r2SCAN+D3(BJ)-ATM run on tetragonal VIr(101), film thickness 4.4 Å (remark: doubtful: it includes the strain energy of another functional's geometry) finished: surface energy σ = 2.69 J/m^2
r2SCAN-L run on Sc3AsTe2 [C2/c], (010) surface, 12.0 Å film (remark: doubtful: it includes the strain energy of another functional's geometry) finished: surface energy σ = 1.13 J/m^2
HSE run on Y2PdGa(110) [Fm-3m], film thickness 12.4 Å (remark: doubtful: it includes the strain energy of another functional's geometry) finished: surface energy σ = 1.05 J/m^2
HSE12s run on yttrium monocarbide(010) [C2/m], film thickness 7.0 Å (remark: doubtful: it includes the strain energy of another functional's geometry) finished: surface energy σ = 1.43 J/m^2
LAK run on TlCl [Fm-3m], (001) surface, 15.8 Å film (remark: doubtful: it includes the strain energy of another functional's geometry) finished: surface energy σ = 0.14 J/m^2
GGA-PBEsol run on Rb4IrO4(010) [C2/m], film thickness 6.5 Å finished: surface energy σ = 0.42 J/m^2
PET-OMAD-S (machine-learned potential) run on YIrZn(100) [Cmcm], film thickness 8.3 Å finished: surface energy σ = 1.50 J/m^2
r2SCAN+rVV10 run on TiIrCoGe(100) [I-4m2], film thickness 7.7 Å finished: surface energy σ = 2.69 J/m^2